Simulation summary

tetragonal GaTiSbO6 [P4_2nm, #102] was studied in r2SCAN + SOC, where its Seebeck coefficient S of the undoped material at 900 K equals -166 uV/K.
Within HSE06 + SOC, tetragonal potassium gold selenide KAuSe2 [P4/mbm, #127] is found to have a Sa (undoped, 900 K) of 661 uV/K and a c-axis Seebeck coefficient αc (undoped, T = 900 K) of -950 uV/K.
trigonal WMoSeS3 [P3m1, #156] was studied in r2SCAN + SOC (remark: The undoped crystal's own electrons and holes change the coefficient by 10 μV/K or more up to 10¹⁹ per cm³ at 900 K, and the second set's often at heavier doping and lower temperature too. Those values hang on the gap, and on giving electrons and holes the same relaxation time. r2SCAN usually makes a gap too narrow. HSE06 gives these bands a gap of 1.08 eV), where its c-axis Seebeck coefficient αc (undoped, T = 600 K) equals 765 uV/K and its c-axis Seebeck coefficient αc (undoped, T = 900 K) equals 477 uV/K.
monoclinic AlAsS3 [C2/m, #12] was studied in HSE06 + SOC, where its Seebeck coefficient S of the undoped material at 900 K equals -672 uV/K.
monoclinic calcium yttrium telluride CaY2Te4 [P2/m, #10] was studied in r2SCAN + SOC (remark: The undoped crystal's own electrons and holes change the coefficient by 10 μV/K or more up to 10¹⁹ per cm³ at 900 K, and the second set's often at heavier doping and lower temperature too. Those values hang on the gap, and on giving electrons and holes the same relaxation time. r2SCAN usually makes a gap too narrow. HSE06 gives these bands a gap of 0.90 eV), where its Seebeck coefficient S of the undoped material at 300 K equals -75 uV/K.
hexagonal zinc molybdenum nitride ZnMoN2 [P6_3/mmc, #194] was studied in HSE06 + SOC, where its Sa (undoped, 600 K) equals -92 uV/K.
orthorhombic bismuth gallium sulfide BiGaS3 [Ama2, #40] was studied in HSE06 + SOC, where its Seebeck coefficient S of the undoped material at 900 K equals -364 uV/K.
rhombohedral Ge3As2Se6 [R-3m, #166] was studied in HSE06 + SOC, where its Seebeck coefficient S of the undoped material at 300 K equals 17 uV/K.
Within r2SCAN + SOC, monoclinic copper zirconium telluride Cu2ZrTe3 [C2/m, #12] (remark: The undoped crystal's own electrons and holes change the coefficient by 10 μV/K or more up to 10¹⁹ per cm³ at 300 K, up to 10²⁰ at 600 K and up to 10²⁰ at 900 K, and the second set's often at heavier doping and lower temperature too. Those values, of which some even have their sign reversed, hang on the overlap, and on giving electrons and holes the same relaxation time. r2SCAN can close a real gap. HSE06 gives these bands a gap of 0.19 eV) is found to have a thermoelectric power of the undoped crystal along its least conducting principal axis at 300 K of 5 uV/K.
Within HSE06 + SOC, monoclinic AgSnAsTe3 [P2_1/m, #11] is found to have a Seebeck coefficient S of the undoped material in its most conductive direction at 600 K of 176 uV/K and a Seebeck coefficient S of the undoped material in its most conductive direction at 900 K of 77 uV/K.
tetragonal tantalum dioxide [I4_1/a, #88] was studied in r2SCAN + SOC (remark: The undoped crystal's own electrons and holes change the coefficient by 10 μV/K or more up to 10¹⁸ per cm³ at 300 K, up to 10²⁰ at 600 K and up to 10²⁰ at 900 K, and the second set's often at heavier doping and lower temperature too. Those values, of which some even have their sign reversed, hang on the gap, and on giving electrons and holes the same relaxation time. r2SCAN usually makes a gap too narrow. HSE06 gives these bands a gap of 1.07 eV), where its c-axis Seebeck coefficient αc (undoped, T = 300 K) equals 47 uV/K and its c-axis Seebeck coefficient αc (undoped, T = 600 K) equals 16 uV/K.
Within r2SCAN + SOC, rhombohedral Rb5InPb8 intermetallic [R-3m, #166] (remark: The undoped crystal's own electrons and holes change the coefficient by 10 μV/K or more up to 10¹⁹ per cm³ at 600 K and up to 10²⁰ at 900 K, and the second set's often at heavier doping and lower temperature too. Those values hang on the gap, and on giving electrons and holes the same relaxation time. r2SCAN usually makes a gap too narrow. HSE06 gives these bands a gap of 0.50 eV) is found to have a Seebeck coefficient S of the undoped material at 900 K of 7 uV/K.
trigonal SiAs4Te7 [P-3m1, #164] was studied in HSE06 + SOC, where its Seebeck coefficient S of the undoped material at 300 K equals -9 uV/K and its Seebeck coefficient S of the undoped material at 600 K equals -51 uV/K.
Within HSE06 + SOC, Cd4OS3 [Pmn21] is found to have a Seebeck coefficient S of the undoped material at 900 K of -796 uV/K.
Within r2SCAN + SOC, rhombohedral barium vanadium selenide Ba3V2Se8 [R-3m, #166] (remark: The undoped crystal's own electrons and holes change the coefficient by 10 μV/K or more up to 10¹⁸ per cm³ at 900 K, and the second set's often at heavier doping and lower temperature too. Those values hang on the gap, and on giving electrons and holes the same relaxation time. r2SCAN usually makes a gap too narrow. HSE06 gives these bands a gap of 1.50 eV) is found to have a c-axis Seebeck coefficient αc (undoped, T = 600 K) of -366 uV/K and a c-axis Seebeck coefficient αc (undoped, T = 900 K) of 133 uV/K.
Within r2SCAN + SOC, monoclinic silver bismuth tin sulfide AgBiSnS3 [P2_1/m, #11] (remark: The undoped crystal's own electrons and holes change the coefficient by 10 μV/K or more up to 10¹⁸ per cm³ at 900 K, and the second set's often at heavier doping and lower temperature too. Those values hang on the gap, and on giving electrons and holes the same relaxation time. r2SCAN usually makes a gap too narrow. HSE06 gives these bands a gap of 1.23 eV) is found to have a thermoelectric power of the undoped crystal along its least conducting principal axis at 600 K of -12 uV/K.